According to LDA, In3Ga2P3Bi2 (#160) (on the lattice of In3Ga2P3Sb2) has a DOS within ~0.2 eV of E_F of 0.137 states/eV per atom.
At the r2SCAN level, CsGaF4 (P4/mmm) shows an average volume per atom of 16 A^3/atom.
According to r2SCAN, Ti4GaPb (#187) has a frequency of the lowest Γ-point optical mode (negative values denote imaginary frequencies) of 63.21 cm⁻¹.
At the LDA level, Cu2C (Fm-3m) shows a bulk modulus of 220 GPa.
According to r2SCAN, SnC (#136) (-0.5% uniaxial strain along [001]) (remark: without LO-TO splitting) has a highest Γ-point phonon frequency of 698 cm⁻¹.
At the HSE06 level, AuGeAs2 (#12) (+1.5% biaxial strain in the (010) plane, other dimensions held) (remark: without LO-TO splitting) shows a highest Γ-point phonon frequency of 263 cm⁻¹.
According to PBEsol, LaAu2ZnGa2 (#164) has an electron-phonon resistivity at 300 K of 35 micro-ohm cm.
According to HSE06, Na3OI (Pm-3m) has a calculated band-gap energy of 3.4 eV.
According to HSE06, Hf2FeCoAl8 (#139) has a net spin moment of 0.1 μB per atom.
According to r2SCAN, Mg2SnO4 (#74) (remark: without LO-TO splitting) has a highest Γ-point phonon frequency of 738 cm⁻¹.
At the GFN1-xTB (tight binding) level, Sn6O (#162) (remark: without LO-TO splitting) shows a highest Γ-point phonon frequency of 355 cm⁻¹.
At the PBEsol level, Rb3YCl6 (#148) (on the lattice of Rb3LaCl6) (remark: without LO-TO splitting) shows a highest Γ-point phonon frequency of 250 cm⁻¹.